DFT results

monoclinic Si<sub>6</sub>Sn<sub>5</sub>Ge (Cm, #8) by PBEsol → avg. distance from Ge to its 4 NNs 2.545 Å, avg. distance from Sn to its 4 NNs 2.635 Å
Sb2SSeTe, neutral Se-on-Sb antisite (next to 3 S and 3 Se) in a sheet, 35-atom cell by PBE (remark: doubtful) → electron affinity χ 5.29 eV
rhombohedral Co<sub>6</sub>Fe (R-3m, #166) by MEAM (force field) → stiffness matrix element C44 82.65 GPa, isotropic Poisson ratio (VRH) 0.310, longitudinal sound speed in the polycrystalline material 6.066 km s⁻¹, transverse wave speed c<sub>T</sub> in a polycrystalline solid 3.182 km s⁻¹, Debye temperature (elastic) 473.6 K
CdH2O2 (P-3m1), sheet, 1 layer by r2SCAN+rVV10 → electron affinity χ 1.81 eV
monoclinic Ti<sub>2</sub>FeS<sub>2</sub>Se<sub>2</sub>(001) slab (C2/m, #12), 5.2 Å film by PBEsol (remark: doubtful) → workfunction 4.95 eV
ordered AlSe<sub>0.5</sub>S<sub>0.5</sub>, arsenic replacing sulfur (AsS) in a sheet, 1 in 8 by LDA → computed widest gap in the density of states around E<sub>F</sub> 1.206 eV, computed energy of the lowest unoccupied state relative to the highest occupied state 0.280 eV
CdHgZnTe3 (P3m1) by r²SCAN → a-axis lattice constant 4.531 Å, unit cell dimension c 11.16 Å
orthorhombic AlRbO<sub>2</sub>(010) slab (Pna2<sub>1</sub>, #33), 8.0 Å film by PBEsol → ionization potential 4.62 eV
monoclinic MoP<sub>4</sub>(001) slab (C2/c, #15), 5.5 Å film by PBE → electronic DOS in a window of about ±0.2 eV centered on the Fermi energy 0.389 states/eV per atom
trigonal ordered In<sub>0.5</sub>Al<sub>0.5</sub>Sb<sub>0.5</sub>As<sub>0.5</sub> (P3m1, #156) by PBE (remark: doubtful: the k-mesh, or the interpolation on it, may be too coarse) → longitudinal sound speed in the polycrystalline material 4.103 km s⁻¹, transverse wave speed c<sub>T</sub> in a polycrystalline solid 2.218 km s⁻¹, Debye temperature (elastic) 237.7 K
KAlF4 (P4/mbm), neutral F interstitial, 24-atom cell by PBEsol → maximum atomic displacement in the host lattice 0.753 Å
orthorhombic ordered AlP<sub>0.6</sub>As<sub>0.4</sub>(100) slab (Imm2, #44), 4.0 Å film by PBE → average nearest-neighbor distance ⟨d<sub>NN</sub>⟩ 2.331 Å, separation of the film's two opposite outermost atomic planes 2.770 Å, shortest nearest-neighbor distance 2.301 Å